Calculated properties

CaPbF6 [R-3] by vdW-DF-cx (remark: doubtful: it includes the strain energy of another functional's geometry) → formation energy -2.7 eV/atom
monoclinic Ge3SiC4 [Pm, no. 6] by r2SCAN → formation energy 0.8 eV/atom
HfNbAsP [P-6m2] by PBEsol → formation energy -1.0 eV/atom
trigonal CsLaSe2O8 [P-3m1, no. 164] by PBEsol → formation energy -1.6 eV/atom
cubic TiMo2V [F-43m, no. 216] by MACE-MPA-0 (machine-learned potential) → formation energy -0.1 eV/atom
tetragonal Li2BaSiO4 [I-42m, no. 121] by SevenNet-l3i5 (machine-learned potential) → formation energy -2.6 eV/atom
orthorhombic Ca3CdO4 [Pmmm, no. 47] by MACE-MPA-0 (machine-learned potential) → formation energy -2.6 eV/atom
tetragonal Hf3Rh2Pt [P4/mmm, no. 123] by rev-vdW-DF2 → formation energy -0.9 eV/atom
ZrNbC2 [R-3m] by HSE06 (remark: doubtful: it includes the strain energy of another functional's geometry) → formation energy -0.9 eV/atom
GaAlTe2Se [Cmc21] by r2SCAN+D3(BJ) → formation energy -0.5 eV/atom
monoclinic As4Te5 [P2_1/m, no. 11] by MS0 (remark: doubtful: it includes the strain energy of another functional's geometry) → formation energy 0.1 eV/atom
tetradymite-type Sb2SeTe2 by r2SCAN+rVV10 → formation energy -0.2 eV/atom
orthorhombic La2Ag3AuSi4 [C222, no. 21] by PET-OMat-S (machine-learned potential) → formation energy -0.5 eV/atom
AlPSnS [P3m1] by rVV10 → formation energy -0.4 eV/atom
triclinic K2Al2Se3S [P1, no. 1] by r2SCAN → formation energy -1.3 eV/atom
tetragonal Ta2VPt [P4/mmm, no. 123] by r2SCAN → formation energy -0.4 eV/atom
tetragonal CaSrSb [I4/mmm, no. 139] by MS-PBEl → formation energy -0.8 eV/atom
NaSbS3 [Cmc21] by r2SCAN+D3(BJ) (remark: doubtful: it relaxed to a cell whose proportions differ from the given one's by over 8%) → formation energy -0.5 eV/atom
triclinic BeZnSi2Sb3P [P1, no. 1] by PBEsol → formation energy 0.0 eV/atom
monoclinic Cs3KAu2P2 [Pm, no. 6] by r2SCAN → formation energy -0.6 eV/atom
trigonal VMo2AlN4 [P3m1, no. 156] by HSE06 (remark: doubtful: it includes the strain energy of another functional's geometry) → formation energy -0.6 eV/atom
orthorhombic CrNi5 [Cmmm, no. 65] by vdW-DF-C09 (remark: doubtful: it includes the strain energy of another functional's geometry) → formation energy 0.0 eV/atom
orthorhombic Sr4N2Se [Cmcm, no. 63] by r2SCAN → formation energy -1.1 eV/atom
trigonal CdPbTeO6 [P312, no. 149] by r2SCAN → formation energy -1.1 eV/atom